First-principles data

| compound | symmetry | case | experimental value | method | result |
|---|---|---|---|---|---|
| WSeS | Pnnm | - | - | vdW-DF3-opt2 | interlayer sliding barrier 3.49 meV Å⁻² |
| beta-Si3N4 | P63/m | - | bulk modulus = 225 GPa (β, ceramic, sintered with 2 wt% Al2O3 and 6 wt% Y2O3, over 99.5% dense) | r2SCAN | bulk elastic modulus 255 GPa |
| Rb₃BAs₂ | C2/c | (100) surface plane | - | r2SCAN+rVV10 | γ_surf 0.31 J/m² |
| ordered ZnBe₄Se₃.₅S₁.₅ | P1 | (10-1) surface plane | - | r2SCAN+rVV10 | γ_surf 0.65 J/m² |
| Ba5Ag2As2S | C2/m | - | - | r2SCAN+rVV10 | formation energy from the elements -1.09 eV/atom |
| palladium telluride (Pd₂₇Te₅) | F-43m | - | - | r2SCAN | formation energy from the elements -0.17 eV/atom |
| samarium erbium sulfide (SmEr₃S₆) | P2₁/m | (10-3) surface plane | - | r2SCAN | γ_surf 0.79 J/m² |
| B2 HfRu | - | (100) surface plane | - | r2SCAN | γ_surf 2.70 J/m² |
| AlB2-type TaB₂ | - | compare: mixture | - | PBEsol against the same mixture relaxed again | PBEsol energy relative to the mixture of competing phases 33 meV atom⁻¹ |
| Ti₆TaPd₉ intermetallic | P4mm | - | - | r2SCAN | magnetic moment 0.00 μB/atom |
| lithium tantalum selenide (Li₅Ta₆Se₁₂) | P31m | - | - | r2SCAN | magnetic moment 0.00 μB/atom |
| LiFeO2 | P63mc | (10-11) surface | - | r2SCAN | γ_surf 1.04 J/m² |
| ordered Na₀.₅Li₀.₅AcOTe | Pccm | - | - | r2SCAN+rVV10 | bulk elastic modulus 53 GPa |
| Sr₃BN₃ | P4/mmm | - | - | r2SCAN | bulk elastic modulus 72 GPa |
| TiRuBe2 | Fm-3m | - | - | r2SCAN | mean atomic volume 11.3 Å^3/atom |
| CsRbNa₂ZrO₄ | Ima2 | - | - | r2SCAN+rVV10 | rigidity modulus 11 GPa; modulus of elasticity 31 GPa |
| strontium platinum oxide (SrPt₃O₆) | Immm | - | - | HSE06 | calculated lowest direct bandgap 0.76 eV |
| Na₆CrO₄(O₂)₂ | P2₁/c | - | - | r2SCAN | mass per unit volume 2.64 g/cc; formation energy ΔE_cp relative to the most competing phases 55 meV atom⁻¹; energy of cohesion 3.72 eV/atom |
| Ba₂MnCu₂ intermetallic | P3m1 | - | - | r2SCAN+rVV10 | formation energy from the elements 0.07 eV/atom |
| Sc₅B₄N₂H₂ | R-3m | - | - | r2SCAN | calculated energy gap 0.00 eV |
| thorium gold hydride (ThAuH) | Cmcm | (021) surface plane | - | r2SCAN | vacuum work function 3.91 eV |
| KCu2SiTe4 | I-42m | - | - | a learned potential, on a structure that the potential relaxed and DFT didn't | volume after relaxation with a machine-learning interatomic potential instead of DFT 27.92 Å^3/atom; ΔE_f with both energy and relaxation from an ML potential instead of DFT -0.275 eV/atom; ML-potential decomposition energy (negative if stable, structure relaxed by the potential and not by DFT) 97 meV atom⁻¹ |
| Pb3CuRu4O14 | R-3m | (10-11) surface | - | r2SCAN | γ_surf 0.98 J/m² |
| lead scandium hafnium oxide (Pb₂Sc₄HfO₁₂) | P1 | - | - | r2SCAN | magnetic moment 0.00 μB/atom |
| magnesium hafnium vanadium oxide (Mg₂HfV₂O₆) | Pnma | - | - | r2SCAN+U | maximum local moment m_max 2.12 Bohr magnetons; spontaneous magnetization 0.00 T; lowest energy among non-FM spin configurations, referenced to FM -177 meV per magnetic atom |
| ordered BaZr₀.₇₅Ti₀.₂₅O₃ | P4/mmm | - | - | r2SCAN | formation energy from the elements -3.54 eV/atom |
| platinum bismuth antimonide (Pt₃BiSb₂) | Cmcm | - | - | PBEsol | mean atomic volume 21.3 Å^3/atom |
| lanthanum yttrium hafnium nitride (LaY₂Hf₆N₉) | P-31m | - | - | r2SCAN | calculated energy gap 0.00 eV |
| Hf3ZrO | Cm | - | - | r2SCAN | mass per unit volume 11.49 g/cc; formation energy ΔE_cp relative to the most competing phases 59 meV atom⁻¹; energy of cohesion 6.67 eV/atom; electronic DOS g(E_F) 0.53 per eV per atom |
| Ba12Ga3AlTe2O24 | Amm2 | - | - | r2SCAN+rVV10 | mean atomic volume 15.5 Å^3/atom |
| tin oxide (Sn₃O₄) | P2₁/c | - | - | r2SCAN+rVV10 | bulk elastic modulus 42 GPa |
| Al₂(TeO₃)₃ | P6₃/m | face: (0 0 1) | - | a learned potential, on slabs that it relaxed and DFT didn't | weighted surface energy ⟨γ⟩ from the Wulff construction (slabs optimised with an ML potential, not with DFT) 0.43 J/m²; fractional contribution of the dominant facet family to the Wulff surface area, using MLFF-relaxed rather than DFT-relaxed slabs 100 %; equilibrium crystal shape (ECS) flatness (slabs relaxed by ML potential, not DFT) 1.37; equilibrium crystal shape (ECS) elongation from MLFF-relaxed slabs without DFT relaxation 1; sphericity Ψ of the Wulff construction from slabs optimized with a machine-learned interatomic potential and not with DFT 0.85; Wulff area fraction of {001} from slabs relaxed with a machine-learned potential and not with DFT 0.00 % |